First-principles data

[r2SCAN+rVV10] polar o-phase (Pca21) Hf₀.₅Zr₀.₅O₂ (011) film with 8 layers of metal ions and vacuum on both sides, polar axis c, Hf and Zr in alternate planes, with 3 × (O replaced by NH) on each face per 37 Å² cell (remark: not checked against measurements; it may have no barrier to the lower form; only metastable): mean bond length of N bound to 4 cations (inside the film) = 2.14 Å, mean Bader charge of N bound to 4 cations (inside the film) = -1.68 e
[HSE06 on r2SCAN geometries] amorphous mixed oxide of indium, gallium and zinc in the atomic proportions 2:1:1, O atom (bonded to 3 In and 1 Zn; 2.47 Å from the defect) at an O vacancy holding one H (charge +1; as H on metal; the missing O was bonded to 3 In and 1 Zn; nearest metals In at 1.9 Å, In at 2.5 Å, Zn at 2.6 Å, In at 2.7 Å and In at 3.3 Å) (remark: such values missed their lab check; a learned potential made the glass; includes a lasting rearrangement of the glass): ¹⁷O QCC (C_Q) = -3.81 MHz
[PBEsol on HSE06 geometries] α-aluminum oxide, Zn_Al center, charge +1, spin 1, about C3 symmetry, nucleus: Al with 6 O at 1.84 to 1.99 Å, 1.99 Å from the atom with the most spin (remark: the isotropic part lacks core polarization): isotropic ²⁷Al HFCC = -6.53 MHz, b(²⁷Al) = (A_∥ − A_iso)/2 = 0.18 MHz
[rev-vdW-DF2] SiHI₂_ads → SiI₂_ads + H_ads step on the Ru/Si-terminated surface of CsCl-type RuSi(110) (remark: this method missed its lab check): E_a from the adsorbed reactant = 0.78 eV
[r2SCAN molecular dynamics] initially clean asymmetric-dimer Si(100)-p(2×2) with Cl added to a coverage of 13.5 × 10¹⁴ atoms/cm², recoil ejection of Cl from the surface, kick along the outward normal to the Cl atom, which has 1 Cl-Si bond to the surface and is outermost, 1.18 nm² cell at 0 K (remark: this method missed its lab check on differences between elements' cohesive energies; from the kinematics of one elastic head-on hit from behind, so not a sputtering threshold): lowest helium ion kinetic energy that can impart the threshold recoil = 15.4 eV, lowest neon ion kinetic energy that can impart the threshold recoil = 6.05 eV, lowest argon ion kinetic energy that can impart the threshold recoil = 5.62 eV, lowest krypton ion kinetic energy that can impart the threshold recoil = 6.70 eV, lowest xenon ion kinetic energy that can impart the threshold recoil = 8.36 eV, min. e-beam energy for threshold recoil = 83.6 keV
[HSE06-D3(BJ)//r2SCAN+rVV10] β-Si₃N₄(0001) with 6.0 × 10¹⁴ OH/cm² and 6.0 × 10¹⁴ NH/cm², etch step (*N)2SiF2 + H2O(g) → (*N)SiF2(OH) + *NH (H2O breaking the Si-N back bond; once the site has reacted with 1 HF; the site also has a dative bond to *NH2), 1.50 nm² cell (remark: not checked against measurements; other bonds change too; the surface is metastable, as it has a lower form): reaction energy E_rxn of product formation at the best site located, referenced to infinitely separated reactants = -1.32 eV
[DFT (PBEsol)] Ga-substituted SrHfO₃ perovskite (2 Ga replacing Hf, 1 O vacancy, 8-f.u. cell), lowest arrangement found, stress-free, space group Amm2, pseudocubic axes a ≤ b ≤ c (remark: not checked against measurements; its symmetry isn't settled): a-axis length = 4.023 Å, b lattice parameter = 4.023 Å, lattice parameter c = 4.036 Å, unit-cell volume per formula unit (V/Z) = 65.32 Å³, average cation–anion–cation bond angle between linked octahedra = 159.8 °, maximum deviation from 90° of the angles between lattice vectors = 0.1 °
[r2SCAN+rVV10] PtSe₂ (top)/SnS₂ (bottom) bilayer with antiparallel alignment and AbC BaC stacking, sites lettered from the bottom, anions in capitals, strained to a common lattice (remark: not checked against measurements): valence band edge E_v relative to the upper vacuum level (at fractional position 0.10 along the line from Γ to K) = -5.935 eV, layer 1 character of the valence-band maximum (bottom layer = 1) = 0.00 %, layer 2 character of the valence-band maximum (bottom layer = 1) = 100 %, vacuum-aligned CBM at M (top-side vacuum reference) = -5.359 eV, contribution of layer 1 from the bottom to the conduction band minimum = 98 %, contribution of layer 2 from the bottom to the conduction band minimum = 2 %
[HSE06 hybrid DFT] A-type lanthana, Oᵢ-Oᵢ, in its lowest form at each charge (remark: not checked against measurements): Fermi level above E_V at which the stable charge state changes between -2 and -4, for a hydrostatic volume change of -1.5% = 2.098 eV, Fermi level above E_V at which the stable charge state changes between -2 and -4, for a hydrostatic volume change of +1.5% = 2.007 eV, thermodynamic transition level ε(-2/-4) relative to the valence band maximum under -2% biaxial strain in the (001) plane = 2.047 eV, thermodynamic transition level ε(-2/-4) relative to the valence band maximum under +2% biaxial strain in the (001) plane = 1.942 eV, defect level E(-2/-4) − E_v in the most stable orientation, uniaxially stressed along [100] to -1% strain = 1.991 eV, defect level E(-2/-4) − E_v in the most stable orientation, uniaxially stressed along [100] to +1% strain = 2.023 eV
[ωB97M-V//ωB97X-D3(BJ)] gas-phase negative ion formation via e⁻ + SiH₂I₂ → SiH₂I⁻ + I (remark: not checked against measurements): E_th (thermochemical, 0 K) = 0.78 eV
[HSE06 hybrid DFT] Bi adsorbed on free-standing monolayer 1T-ZrS₂ (remark: not checked against measurements): binding energy of the free neutral atom to the sheet (positive if bound) = 0.43 eV
[RPBE//r2SCAN+rVV10] aminated monoclinic HfO2(001), with 3.8 bridging NH2 and 3.8 bridging OH per nm², etch step *Hf + *NH2 + HF(g) + NH3(g) → *Hf-F + NH3(g) + NH3(g) (HF turning NH2 into NH3, with NH3 as the proton's relay), 1.06 nm² cell (remark: not checked against measurements; a better way to the gas may need less; the surface is metastable, as it has a lower form): total desorption energy of both gaseous products = 0.44 eV
[harmonic transition-state theory on rev-vdW-DF2] elementary step CHCC(C)CC* + * → CCCC* + CHC* on Ru(101̄1) (remark: this method missed its lab check on barriers): log10(k_1/s⁻¹), forward step, T = 200 °C = 3.4, log10(k_1/s⁻¹), forward step, T = 300 °C = 5.1, log10(k_1/s⁻¹), forward step, T = 400 °C = 6.4, log10(k_rev/s⁻¹) at 300 °C, per site at unit coverages = 1.0
[DD-RSH-CAM] ferroelectric LiNbO3 (R3c), Ga on Li's site: E_ZPL (hole capture, initial charge +1) = 5.17 eV, E_rel (h⁺ capture at q = +1) = 0.85 eV, mean phonon energy of the q → q + 1 hole-capture transition with q = +1 = 94 meV, lower bound on the Huang–Rhys factor S for hole capture in charge state +1 = 9.1, classical activation barrier to radiationless hole capture at a centre of charge +1 = 5.48 eV, free-to-bound emission peak (radiative hole capture, initial q = +1) = 4.32 eV
[r2SCAN with HSE06 band edges + a hydrogenic model with r2SCAN's band mass] beta-gallium(III) oxide (C2/m), Br_O center, on the 4i site with 3 Ga neighbours at a mean 1.91 Å (remark: the host's gap may be too narrow; this method missed its lab check): (0/+) charge transition level above the VBM = 4.17 eV, (0/+) charge transition level below the CBM = 0.03 eV
[CCSD(T) with measured sublimation enthalpies and rev-vdW-DF2's formation energy of the solid] reaction Rh(CH2CHCH2)3(g) + AlI3(g) + 3/2 H2(g) → RhAl(s) + 3 CH3CHCH2(g) + 3/2 I2(g): reaction enthalpy at 298 K = -0.94 eV